{"formula": "orthorhombic SnSi₂Ge₃(010)", "sg": "Imm2", "case": "12.0 Å slab, dangling bonds saturated with H", "xc": "DFT-PBEsol", "ionization energy [eV]": 4.1}
{"formula": "trigonal Ge₅Si(112̄0)", "sg": "P3m1", "case": "4.0 Å slab, dangling bonds saturated with H", "xc": "HSE06@PBE", "ionization energy [eV]": 5.4}
{"formula": "rhombohedral AlGaO₃", "sg": "R3m", "case": "ultrathin sheet, layer number N = 1", "xc": "DFT (LDA)", "remark": "doubtful", "ionization energy [eV]": 6.4}
{"formula": "monoclinic TaLaO₄(010)", "sg": "P2/c", "case": "t_film = 11.3 Å", "xc": "DFT-PBEsol", "ionization energy [eV]": 6.8}
{"formula": "MoS₂", "case": "ultrathin sheet", "xc": "rSCAN", "ionization energy [eV]": 6.2}
{"formula": "NaYF4", "sg": "R-3m", "case": "(11-20) surface, 7.9 Å film", "xc": "rev-vdW-DF2", "ionization energy [eV]": 7.9}
{"formula": "tetragonal TiZrSr₂O₆(100)", "sg": "I4/m", "case": "t_film = 5.6 Å", "xc": "DFT-PBE", "ionization energy [eV]": 5.4}
{"formula": "trigonal PdNa₂C₂(112̄0)", "sg": "P3̄m1", "case": "t_film = 6.7 Å", "xc": "HSE06@PBE", "ionization energy [eV]": 4.8}
{"formula": "beta-Ga2O3", "sg": "C2/m", "case": "(100) surface, 17.9 Å film", "xc": "HSE06@PBE", "ionization energy [eV]": 8.3}
{"formula": "Hf2SSe2Te", "sg": "Pm", "case": "sheet, 2 layers", "xc": "r²SCAN+rVV10", "ionization energy [eV]": 5.2}
{"formula": "rhombohedral AlScO₃(112̄0)", "sg": "R3c", "case": "t_film = 10.1 Å", "xc": "DFT-PBE", "ionization energy [eV]": 6.5}
{"formula": "rhombohedral HgCd₃SeTe₃(112̄0)", "sg": "R3m", "case": "t_film = 4.5 Å", "xc": "DFT-PBE", "ionization energy [eV]": 5.3}
{"formula": "SiO₂", "case": "film, in (110) orientation,, roughly 11 Å in thickness, outermost O sites occupied by S", "xc": "DFT-PBE", "ionization energy [eV]": 6.8}
{"formula": "orthorhombic CsHClF(010)", "sg": "Ima2", "case": "t_film = 6.9 Å", "xc": "DFT-PBEsol", "ionization energy [eV]": 6.8}
{"formula": "rhombohedral Sb₂SeTe₂", "sg": "R3m", "case": "ultrathin sheet, 2L", "xc": "PBE+D3(BJ)", "remark": "doubtful", "ionization energy [eV]": 5.3}
{"formula": "orthorhombic BN", "sg": "Fmm2", "case": "ultrathin sheet, 3L", "xc": "DFT-r2SCAN", "ionization energy [eV]": 5.9}